formula; space group; theory; result
RbAu(OH)4; C2/m; r2SCAN+rVV10; "density 5.07 g/cm³; energy above competing phases -35 meV/atom; cohesive energy 3.59 eV/atom"
Na2AgAs; Cmcm; r2SCAN+rVV10; "density 4.28 g/cm³; energy above competing phases -52 meV/atom; cohesive energy 2.58 eV/atom"
Hf2In2N; P-6m2; r2SCAN; "density 10.64 g/cm³; energy above competing phases 40 meV/atom; states at Fermi level 0.34 per eV per atom"
Ir2PbSn3Ge2; P21; r2SCAN; "density 10.51 g/cm³; energy above competing phases 109 meV/atom; cohesive energy 4.43 eV/atom; states at Fermi level 0.36 per eV per atom"
Cd2SiTe4; I-4; r2SCAN+rVV10; "density 5.59 g/cm³; energy above competing phases 2 meV/atom; cohesive energy 2.81 eV/atom"
YAg7Al6O14; R-3; r2SCAN; "density 6.25 g/cm³; energy above competing phases 56 meV/atom; cohesive energy 5.22 eV/atom"
Fe2Co4SiAs; P4/mmm; r2SCAN; "density 8.15 g/cm³; energy above competing phases 95 meV/atom; cohesive energy 4.69 eV/atom; states at Fermi level 0.32 per eV per atom"
ordered Ta2Se0.5S0.5; P4/nmm; LDA; "density 13.57 g/cm³; energy above competing phases 18 meV/atom; states at Fermi level 0.60 per eV per atom"
Sr3CrN3; P63/m; r2SCAN; "density 4.33 g/cm³; energy above competing phases -44 meV/atom; cohesive energy 4.30 eV/atom; states at Fermi level 0.12 per eV per atom"
Li8ZnBe7O12; P1; r2SCAN; "density 2.83 g/cm³; energy above competing phases 44 meV/atom; cohesive energy 5.07 eV/atom"
CaPbS2; Cmmm; r2SCAN+rVV10; "density 5.24 g/cm³; energy above competing phases 23 meV/atom; cohesive energy 4.42 eV/atom"
Ba3Rh4Zn4; I-43m; r2SCAN; "density 7.36 g/cm³; energy above competing phases -26 meV/atom; cohesive energy 3.49 eV/atom; states at Fermi level 0.07 per eV per atom"
GdHg23Cd8PS31; Cm; r2SCAN+rVV10; "density 6.80 g/cm³; energy above competing phases 69 meV/atom; cohesive energy 2.43 eV/atom"
KSr5Cr8P8; Amm2; r2SCAN+rVV10; "density 3.92 g/cm³; energy above competing phases 16 meV/atom; cohesive energy 3.89 eV/atom; states at Fermi level 0.37 per eV per atom"
PbCdS2; R-3m; r2SCAN+rVV10; "density 6.94 g/cm³; energy above competing phases 34 meV/atom; cohesive energy 3.34 eV/atom"
CsCl-type HfPd; -; r2SCAN; "density 13.06 g/cm³; energy above competing phases 87 meV/atom; cohesive energy 5.83 eV/atom; states at Fermi level 0.83 per eV per atom"